DFT results

When NbW<sub>3</sub>Se<sub>6</sub>Te<sub>2</sub> (P-6m2) (+0.8% uniaxial strain along [1-100]) is calculated with r²SCAN+D3(BJ), the mean transverse strain is -0.264 %. We ran r²SCAN on Ba<sub>2</sub>IrNiZn<sub>6</sub> (R-3m) (-1% uniaxial strain along [1-100]) and found that its mean transverse strain is 0.382 %. We ran r²SCAN on ordered Cd<sub>0.875</sub>Hg<sub>0.125</sub>S<sub>0.875</sub>Se<sub>0.125</sub> (R3m) (+2% uniaxial strain along [0001]) and found that its mean transverse strain is -0.629 %. We ran r²SCAN on SrIr<sub>2</sub>P<sub>2</sub> (I4/mmm) (+3% uniaxial strain along [110]) and found that its mean transverse strain is -0.781 %. When ordered HfPtS<sub>1.5</sub>Se<sub>2.5</sub> (P3m1) (+1% uniaxial strain along [1-100]) is calculated with HSE06+D3, the mean transverse strain is -0.276 %. We ran r²SCAN on Ni<sub>2</sub>In<sub>3</sub> (P-3m1) (-2.4% uniaxial strain along [0001]) and found that its mean transverse strain is 0.703 %. We ran r²SCAN+rVV10 on MoTaS<sub>4</sub> (P-6m2) (-0.5% uniaxial strain along [0001]) and found that its mean transverse strain is 0.000 %. When TiWAlC (P-6m2) (+0.5% uniaxial strain along [1-100]) is calculated with r²SCAN, the mean transverse strain is -0.122 %. We ran r²SCAN on PbCdSe<sub>2</sub> (P6<sub>3</sub>mc) (-3% uniaxial strain along [11-20]) and found that its mean transverse strain is 0.986 %. When ordered CdS<sub>0.5</sub>Se<sub>0.25</sub>Te<sub>0.25</sub> (P3m1) (-3% uniaxial strain along [0001]) is calculated with GGA-PBEsol, the mean transverse strain is 1.028 %. When In<sub>3</sub>AsSb<sub>2</sub> (P-3m1) (+1.6% uniaxial strain along [0001]) is calculated with r²SCAN, the mean transverse strain is -0.515 %. When Ta2Co (I4/mcm) (+3% uniaxial strain along [110]) is calculated with r²SCAN, the mean transverse strain is -1.075 %. When YCo<sub>5</sub> (P6/mmm) (+0.5% uniaxial strain along [11-20]) is calculated with GGA-PBEsol, the mean transverse strain is -0.162 %. We ran r²SCAN+rVV10 on VMo<sub>2</sub>TaSe<sub>8</sub> (P3m1) (-1.5% uniaxial strain along [11-20]) and found that its mean transverse strain is 0.316 %. We ran GGA-PBEsol on Eu2AgAuAs2 (P-6m2) (+3% uniaxial strain along [1-100]) and found that its mean transverse strain is -1.062 %. We ran r²SCAN on Pt<sub>3</sub>Ni<sub>4</sub>Ge<sub>4</sub> (P3m1) (+0.8% uniaxial strain along [0001]) and found that its mean transverse strain is -0.246 %. When Ti2GaC MAX phase (P63/mmc) (-2.4% uniaxial strain along [0001]) is calculated with r²SCAN, the mean transverse strain is 0.456 %. We ran r²SCAN on L10 TiRh (-1.5% uniaxial strain along [001]) and found that its mean transverse strain is 0.686 %. We ran r²SCAN on W6PtRh (P4/mmm) (+1% uniaxial strain along [001]) and found that its mean transverse strain is -0.405 %. When ordered In<sub>0.5</sub>Al<sub>0.5</sub>P<sub>0.5</sub>As<sub>0.5</sub> (P3m1) (+3% uniaxial strain along [1-100]) is calculated with HSE, the mean transverse strain is -0.730 %. When Nb7Ni (R-3m) (-1% uniaxial strain along [11-20]) is calculated with r²SCAN, the mean transverse strain is 0.369 %. When Ti2W7 (P-3m1) (+3.6% uniaxial strain along [1-100]) is calculated with r²SCAN, the mean transverse strain is -1.218 %. We ran GGA-PBEsol on Fe<sub>2</sub>Co<sub>2</sub>Al<sub>3</sub>Si (P4/mmm) (+1% uniaxial strain along [001]) and found that its mean transverse strain is -0.365 %. When YCo2NiGa4 (R-3m) (-0.5% uniaxial strain along [0001]) is calculated with r²SCAN, the mean transverse strain is 0.096 %. We ran r²SCAN on ordered In<sub>0.4</sub>Ga<sub>0.6</sub>As<sub>0.6</sub>Sb<sub>0.4</sub> (R3m) (+0.75% uniaxial strain along [0001]) and found that its mean transverse strain is -0.160 %. When 1T-palladium diselenide (P-3m1) (+2% uniaxial strain along [1-100]) is calculated with r²SCAN, the mean transverse strain is -0.811 %. We ran GGA-PBEsol on shandite-type Ni<sub>3</sub>In<sub>2</sub>Se<sub>2</sub> (+0.5% uniaxial strain along [1-100]) and found that its mean transverse strain is -0.164 %. When Y5C (R-3m) (+1.2% uniaxial strain along [1-100]) is calculated with r²SCAN, the mean transverse strain is -0.282 %. When Co<sub>4</sub>Ni<sub>4</sub>N (I4/mmm) (+2.4% uniaxial strain along [001]) is calculated with GGA-PBEsol, the mean transverse strain is -0.682 %. When 2H-ScCuO2 (P63/mmc) (+0.75% uniaxial strain along [0001]) is calculated with HSE, the mean transverse strain is -0.235 %. When Mn6Te5S (R3) (+1.6% uniaxial strain along [11-20]) is calculated with HSE, the mean transverse strain is -0.452 %. We ran HSE06+D3 on Sb<sub>2</sub>Se<sub>2</sub>Te (R-3m) (+1% uniaxial strain along [11-20]) and found that its mean transverse strain is -0.348 %.